{"formula": "La2SnBi4 intermetallic", "sg": "#139", "xc": "r2SCAN+rVV10", "states at the Fermi level [per eV per atom]": 0.59}
{"formula": "Au13Si2", "sg": "P-1", "xc": "r2SCAN", "electrons per atom (filled shells, Au 5d)": 9.7, "band centre from the Fermi level (filled shells, Au 5d) [eV]": -4.51, "electrons per atom (filled shells, Si 3p)": 3.0, "band centre from the Fermi level (filled shells, Si 3p) [eV]": -4.70}
{"formula": "Zr6Rh5Ir intermetallic", "sg": "#71", "xc": "r2SCAN", "interband ε2 (0.5 eV)": 101, "interband ε2 (0.75 eV)": 48, "interband ε2 (1 eV)": 28, "interband ε2 (1.25 eV)": 21, "interband ε2 (1.5 eV)": 15, "interband ε2 (2 eV)": 11}
{"formula": "lanthanum silver tin oxide (La4AgSnO)", "sg": "#63", "xc": "r2SCAN", "electrons per atom (filled shells, La 5d)": 2.0, "band centre from the Fermi level (filled shells, La 5d) [eV]": -1.73, "electrons per atom (filled shells, La 4f)": 0.1, "band centre from the Fermi level (filled shells, La 4f) [eV]": -2.20, "electrons per atom (filled shells, Ag 4d)": 9.7, "band centre from the Fermi level (filled shells, Ag 4d) [eV]": -4.98}
{"formula": "Ti4C3As", "sg": "#194", "xc": "r2SCAN", "interband ε2 (3 eV)": 14, "interband ε2 (5 eV)": 11}
{"formula": "YNbSi", "sg": "I4/mmm", "xc": "r2SCAN", "colour CIELAB (L*)": 76, "colour CIELAB (a*)": -2, "colour CIELAB (b*)": 1, "colour CIELAB (C*)": 3}
{"formula": "VRu6Ga5", "sg": "Immm", "case": "99Ru Mössbauer spectrum", "xc": "r2SCAN", "mean isomer shift against Ru metal [mm/s]": -0.49}
{"formula": "manganese tin vanadium chloride (MnSnVCl6)", "sg": "#163", "xc": "HSE06", "sizes of the largest moments within atomic spheres (Mn) [μB]": 4.50, "sizes of the largest moments within atomic spheres (V) [μB]": 2.49}
{"formula": "La2Rh3CuGa4 intermetallic", "sg": "#115", "xc": "r2SCAN", "states at the Fermi level [per eV per atom]": 0.67}
{"formula": "CoSbAs", "sg": "#14", "xc": "r2SCAN", "elastic constant (C11) [GPa]": 255, "elastic constant (C12) [GPa]": 52.6, "elastic constant (C13) [GPa]": 64.4, "elastic constant (C22) [GPa]": 289, "elastic constant (C23) [GPa]": 47.5, "elastic constant (C33) [GPa]": 248}
{"formula": "Sr4PtCu3 intermetallic", "sg": "#25", "xc": "r2SCAN", "unscreened plasma energy of free electrons [eV]": 3.56, "least unscreened plasma energy over polarisations [eV]": 2.38, "lowest plasmon [eV]": 6.53, "plasmonic quality −ε1/ε2 at 633 nm": 0.40, "sunlight absorbed by an opaque piece [%]": 45, "daylight through a 10 nm film [%]": 41}
{"formula": "strontium nickel silver germanide (SrNiAgGe2)", "sg": "#119", "xc": "r2SCAN", "nearest neighbours (Ag–Ge) [Å]": 2.52, "nearest neighbours (Ni–Ge) [Å]": 2.52, "nearest neighbours (Sr–Ge) [Å]": 3.34}
{"formula": "Ca2Ir2AlSn3 intermetallic", "sg": "#8", "xc": "r2SCAN", "states at the Fermi level per eV per atom of its element (Ca 3d)": 0.31, "states at the Fermi level per eV per atom of its element (Ir 5d)": 0.40, "states at the Fermi level per eV per atom of its element (Al 3p)": 0.31, "states at the Fermi level per eV per atom of its element (Sn 5s)": 0.037, "states at the Fermi level per eV per atom of its element (Sn 5p)": 0.36}
{"formula": "ThMn12-type ZrFe12", "xc": "r2SCAN", "field gradient Vzz (Zr) [×10²¹ V/m²]": -2.77, "field gradient's asymmetry (Zr)": 0.00, "quadrupole coupling size (Zr) [MHz]": 11.8, "highest NQR line (Zr) [MHz]": 3.53}
{"formula": "thallium mercury neptunium bromide (Tl2HgNpBr6)", "sg": "#146", "xc": "r2SCAN+rVV10", "sizes of spin moments (with spin-orbit coupling, Np) [μB]": 2.82, "net spin moment (with spin-orbit coupling) [μB per formula unit]": 2.88}
{"formula": "La2Ir4ZnSn3 intermetallic", "sg": "#115", "xc": "r2SCAN", "volume [Å³ per atom]": 21.2}